Al7NP3As3 (R3m) was studied in HSE06, where its calculated VBM–CBM gap equals 1.0 eV.
WMgS<sub>4</sub> (C2/c) was studied in r²SCAN+rVV10, where its volume per atom equals 22 Å^3/atom.
Within r2SCAN, HfCoNiSi3 (R3m) (+0.5% biaxial strain in the (0001) plane) is found to have a perpendicular strain ε<sub>⊥</sub> along the (0001) normal of -0.451 %.
Within WC, L12 Rh<sub>3</sub>Ta (Pm-3m) (-2.4% uniaxial strain along [001]) is found to have a DOS near E<sub>F</sub> (about ±0.2 eV) of 0.533 states/eV per atom and an average band velocity magnitude at E<sub>F</sub> of 5.289 10⁵ m/s.